Computed values

With r2SCAN meta-GGA, we obtain for ScTi3Mn4 (space group Im-3m) a crystal density of 5.30 g/cc, an energy above the lowest-energy combination of other phases of 70 meV per atom, a cohesive energy per atom of 3.92 eV per atom and a D(E_F) of 1.57 per eV per atom.
Calculations on As2 Ca3 S10 Si2 (space group P212121, #19) (spin polarisation off) with r2SCAN meta-GGA yield a crystal density of 2.51 g/cc and a cohesive energy per atom of 4.16 eV per atom.
Calculations on Sc2Sn2O5 (space group Pc) with r2SCAN+rVV10 yield a crystal density of 5.13 g/cc, an energy above the lowest-energy combination of other phases of 85 meV per atom and a cohesive energy per atom of 6.03 eV per atom.
Calculations on B3 Ba1 Ir5 (space group Fmmm, #69) with r2SCAN meta-GGA yield a crystal density of 13.49 g/cc, an energy above the lowest-energy combination of other phases of 28 meV per atom, a cohesive energy per atom of 6.63 eV per atom and a D(E_F) of 0.37 per eV per atom.
Calculations on Ca1 Ru2 Se5 (space group Pmmn, #59) with r2SCAN meta-GGA yield a crystal density of 6.04 g/cc, an energy above the lowest-energy combination of other phases of 313 meV per atom, a cohesive energy per atom of 4.08 eV per atom and a D(E_F) of 0.39 per eV per atom.
Calculations on As6 Ba3 Cu2 Mg1 Mn6 Te2 (space group Imm2, #44) with r2SCAN meta-GGA yield a crystal density of 5.57 g/cc, an energy above the lowest-energy combination of other phases of 95 meV per atom and a cohesive energy per atom of 3.65 eV per atom.
Calculations on Au1 La1 Se1 (space group Pnma, #62) with r2SCAN+rVV10 yield a crystal density of 8.86 g/cc, an energy above the lowest-energy combination of other phases of 133 meV per atom and a cohesive energy per atom of 5.09 eV per atom.
Calculations on Cl1 Cs1 O4 (space group I4/mmm, #139) with r2SCAN meta-GGA yield a crystal density of 2.53 g/cc, an energy above the lowest-energy combination of other phases of 41 meV per atom and a cohesive energy per atom of 2.95 eV per atom. In experiments on Cl1 Cs1 O4 (H0_2, Pnma), the density is 3.327 g/cm³.
With r2SCAN meta-GGA, we obtain for LaF (space group P42/mmc) a crystal density of 5.48 g/cc, a cohesive energy per atom of 5.32 eV per atom and a D(E_F) of 0.639 per eV per atom.
Calculations on hexagonal Bi2Ge2Te5 with rev-vdW-DF2 yield a crystal density of 7.09 g/cc and an energy above the lowest-energy combination of other phases of 8 meV per atom. In the lab, Bi2Ge2Te5 (P-3m1) shows a density of 7.17 g/cm³ (trigonal, 293 K, from X-ray cell).
Calculations on Bi1 Cs1 Mo1 Se5 (space group P1, #1) with r2SCAN meta-GGA yield a crystal density of 5.34 g/cc, an energy above the lowest-energy combination of other phases of 49 meV per atom and a cohesive energy per atom of 3.35 eV per atom.
With r2SCAN+rVV10, we obtain for Ge4 Sb2 Sn3 Te10 Zn11 (space group I-4m2, #119) a crystal density of 5.66 g/cc, an energy above the lowest-energy combination of other phases of 18 meV per atom and a cohesive energy per atom of 2.86 eV per atom.
Calculations on tantalum arsenide (space group P-6m2, #187) with r2SCAN+rVV10 yield a crystal density of 12.36 g/cc, an energy above the lowest-energy combination of other phases of -65 meV per atom, a cohesive energy per atom of 6.32 eV per atom and a D(E_F) of 0.14 per eV per atom.
With r2SCAN meta-GGA, we obtain for calcium metasilicate (space group R-3, #148) a crystal density of 2.91 g/cc, an energy above the lowest-energy combination of other phases of 61 meV per atom and a cohesive energy per atom of 6.27 eV per atom. Measurements on CaSiO3 (phase not stated) find a density of 2.915 g/cm³ (293 K).
Calculations on Al1 B1 O5 V1 (space group P-1, #2) with r2SCAN+U yield a crystal density of 4.04 g/cc and an energy above the lowest-energy combination of other phases of 10 meV per atom.
With r2SCAN meta-GGA, we obtain for Co1 In1 Sn2 (space group P-3m1, #164) a crystal density of 8.00 g/cc, an energy above the lowest-energy combination of other phases of 53 meV per atom, a cohesive energy per atom of 3.36 eV per atom and a D(E_F) of 0.56 per eV per atom.
Calculations on Hf2CuSi3 (space group P21/m) with r2SCAN meta-GGA yield a crystal density of 9.24 g/cc, an energy above the lowest-energy combination of other phases of 99 meV per atom, a cohesive energy per atom of 5.62 eV per atom and a D(E_F) of 0.31 per eV per atom.
Calculations on O8 Rh3 Ru1 (space group Immm, #71) with r2SCAN meta-GGA yield a crystal density of 7.17 g/cc, an energy above the lowest-energy combination of other phases of 0 meV per atom, a cohesive energy per atom of 4.81 eV per atom and a D(E_F) of 0.32 per eV per atom.
With r2SCAN meta-GGA, we obtain for Cu1 Fe2 Hf5 (space group Cm, #8) a crystal density of 12.30 g/cc, an energy above the lowest-energy combination of other phases of 94 meV per atom, a cohesive energy per atom of 5.69 eV per atom and a D(E_F) of 0.74 per eV per atom.
Calculations on Li3 O4 Ru1 (space group P2/c, #13) with r2SCAN meta-GGA yield a crystal density of 4.35 g/cc, an energy above the lowest-energy combination of other phases of -23 meV per atom and a cohesive energy per atom of 4.61 eV per atom.
With r2SCAN+rVV10, we obtain for Co1 Rh1 Te6 Zr1 (space group Cm, #8) a crystal density of 7.18 g/cc, an energy above the lowest-energy combination of other phases of 100 meV per atom, a cohesive energy per atom of 4.01 eV per atom and a D(E_F) of 0.38 per eV per atom.
Calculations on Ru2 Se4 Sn1 (space group P21/c, #14) with r2SCAN+rVV10 yield a crystal density of 7.57 g/cc, an energy above the lowest-energy combination of other phases of 67 meV per atom and a cohesive energy per atom of 4.39 eV per atom.
With r2SCAN meta-GGA, we obtain for N1 Sc4 (space group R-3m, #166) a crystal density of 3.33 g/cc, an energy above the lowest-energy combination of other phases of 13 meV per atom, a cohesive energy per atom of 5.05 eV per atom and a D(E_F) of 0.49 per eV per atom.
Calculations on Hg4 O4 Si1 (space group C2/c, #15) with r2SCAN+rVV10 yield a crystal density of 10.00 g/cc, an energy above the lowest-energy combination of other phases of 47 meV per atom and a cohesive energy per atom of 3.33 eV per atom.
Calculations on C1 N2 Ti6 (space group P42/mnm, #136) with r2SCAN meta-GGA yield a crystal density of 4.82 g/cc, an energy above the lowest-energy combination of other phases of -3 meV per atom, a cohesive energy per atom of 6.26 eV per atom and a D(E_F) of 0.47 per eV per atom.
Calculations on O5 Sr4 Zn1 (space group Pca21, #29) with r2SCAN meta-GGA yield a crystal density of 5.10 g/cc, an energy above the lowest-energy combination of other phases of 22 meV per atom and a cohesive energy per atom of 4.98 eV per atom.
Calculations on La2 Ni5 Sc3 (space group P21/m, #11) (spin polarisation off) with r2SCAN meta-GGA yield a crystal density of 6.37 g/cc, a cohesive energy per atom of 4.70 eV per atom and a D(E_F) of 0.687 per eV per atom.
Calculations on AgAlTi2O6 (space group Immm) with r2SCAN meta-GGA yield a crystal density of 4.00 g/cc and a cohesive energy per atom of 6.10 eV per atom.
Calculations on Cu3RuO5 (space group P4/nmm) with r2SCAN meta-GGA yield a crystal density of 6.08 g/cc, an energy above the lowest-energy combination of other phases of 194 meV per atom and a cohesive energy per atom of 4.29 eV per atom.
With r2SCAN+rVV10, we obtain for MoSe (space group P21/m) a crystal density of 7.52 g/cc, an energy above the lowest-energy combination of other phases of 95 meV per atom, a cohesive energy per atom of 4.82 eV per atom and a D(E_F) of 0.22 per eV per atom.
Calculations on C1 Fe1 Ho1 (space group P42/mmc, #131) with r2SCAN meta-GGA yield a crystal density of 8.27 g/cc, an energy above the lowest-energy combination of other phases of 23 meV per atom and a D(E_F) of 0.45 per eV per atom.
With r2SCAN+rVV10, we obtain for Ag3 La1 O5 Sn1 (space group P-1, #2) a crystal density of 7.00 g/cc, an energy above the lowest-energy combination of other phases of 146 meV per atom and a cohesive energy per atom of 4.66 eV per atom.